DFT results

The (10-11) facet of CdO (P63/mmc) (8.2 Å slab) was studied in HSE06 hybrid DFT, where its electron affinity equals 5.16 eV.